Simulation summary

## InAl3N3P [Cm]
r2SCAN results
volume: 15.2 Å³/atom

## W2FePt9 [P4/mmm]
PBEsol results
volume: 14.9 Å³/atom

## Pd4AsN7 [R3]
vdW-DF-C09 results
remark: doubtful: it includes the strain energy of another functional's geometry
energy of formation: 0.23 eV/atom

## ditantalum nitride [P-31m], uniaxially strained by -2.4% along [1-100]
r2SCAN results
mean transverse strain: 0.741 %

## CrZr2NbN4 [I-4m2], spins ferromagnetic
r2SCAN results
density of states within about 0.4 eV of the Fermi level: 0.333 states/eV per atom
spin polarisation near the Fermi level: 16.71 %
largest spin moment on one atom: 3.088 μB

## LaZrNbO6 [P-31c]
WC results
remark: doubtful: it includes the strain energy of another functional's geometry
energy of formation: -3.26 eV/atom

## In3Al3P2As4 [P3m1], biaxially strained by +0.75% in the (0001) plane
HSE06 results
strain normal to the (0001) plane: -0.374 %

## Cu3AgCd2Si2S4Te4 [C2]
MACE-MPA-0 (machine-learned potential) results
volume: 24.9 Å³/atom

## Cd4MgHgSe4Te2 [Pmm2], pressure: 4.5 GPa
r2SCAN0+SOC results
calculated band gap: 2.05 eV

## Mg2Al [Cmcm]
LDA results
remark: doubtful: it includes the strain energy of another functional's geometry
energy of formation: 0.02 eV/atom

## TiRh4Al5 [P4/mmm]
HSE06 results
calculated band gap: 0.00 eV

## Cs2MoI3Br3 [P-3m1]
PBEsol results
density of states within about 0.4 eV of the Fermi level: 0.423 states/eV per atom
spin polarisation near the Fermi level: 90.08 %
largest spin moment on one atom: 1.663 μB

## Ta5AgIn4 [P4/mmm], pressure: 16 GPa
r2SCAN results
refractive index at 193 nm: 2.135

## C16H48Ge4Tl2P2 [P-1]
r2SCAN+D3(BJ) results
remark: doubtful: the cell isn't fully relaxed
calculated smallest direct gap: 3.603 eV

## HgSnSe [P3m1]
r2SCAN results
volume: 29.1 Å³/atom

## BaAl2TiO6 [R-3], on the lattice of BaAl2HfO6
r2SCAN results
median energy of the optical transitions: 8.343 eV

## TaMoCo8Al2 [P3m1]
r2SCAN results
remark: doubtful; without LO-TO splitting
top optical phonon: 383 cm-1

## Fe2CoCuB4 [Imm2], uniaxially strained by -0.8% along [100]
r2SCAN results
net moment: 0.28 μB/atom

## FeNi3Ag [Cmcm]
MGGAC results
net moment: 1.01 μB/atom

## SnO [Pca21], +3% uniaxial strain along [100], other dimensions held
HSE06 results
onset of strong absorption (10 per μm): 3.380 eV
reflectance at 589 nm: 20.20 %
refractive index at 589 nm: 2.633
extinction coefficient at 589 nm: 0.000
refractive index at 193 nm: 1.569
extinction coefficient at 193 nm: 1.302
experiment: unstrained SnO (P4/nmm): refractive index 2.78 (at 589 nm)

## La2RhPdB2N2 [P-4m2]
r2SCAN results
energy of formation: -1.19 eV/atom

## cesium tetrafluoroargentate(III) [P4/mmm]
r2SCAN results
refractive index at 193 nm: 1.299
extinction coefficient at 193 nm: 0.074

## CoPd3Sn4 [P-3m1]
PBEsol results
remark: doubtful
transverse speed of sound in a polycrystal: 2.189 km/s
elastic Debye temperature: 274.9 K

## Hf3TiS8, two-dimensional crystal, isotropic in-plane strain of +1.5%
HSE06 results
mean distance to the nearest neighbour: 2.505 Å
height between the outermost atoms: 2.885 Å
shortest distance from S to its first shell of neighbours: 2.435 Å
longest distance from S to its first shell of neighbours: 2.572 Å

## MgCd2Zn2O5 [P1], biaxially strained by -2% in the (001) plane
PBEsol results
remark: doubtful: it relaxed to a cell whose proportions differ from the given one's by over 8%
mean electron mass: 0.11 m_e

## NaLiGeTeO6 [R3], biaxially strained by -1% in the (0001) plane
r2SCAN results
energy relative to the unstrained cell: 2.808 meV/atom
mean in-plane stress, positive in tension: -3.643 GPa

## Ge2SeTe, sheet, +3% uniaxial strain along a shortest lattice vector, other dimensions held
MS0 results
remark: doubtful
ionization energy: 4.57 eV

## Y2CoNi4Si3 [P-4m2], -2% uniaxial strain along [100]
SOGGA results
calculated band gap: 0.00 eV

## Ag2ZnSiSSe3 [Cm], biaxially strained by +2.4% in the (001) plane
r2SCAN results
calculated band gap: 1.18 eV

## RuWMoO8 [Cm], biaxially strained by -0.75% in the (100) plane
PBEsol results
longest distance from W to its first shell of neighbours: 2.119 Å
strain normal to the (100) plane: 0.525 %

## Y3Cu3AlIn2 [Amm2], Amm2 order with 67% unlike pairs
PBEsol results
density of states within about 0.4 eV of the Fermi level: 0.527 states/eV per atom

## Rb2NaP [P6_3/mmc]
r2SCAN results
elastic Debye temperature: 196.0 K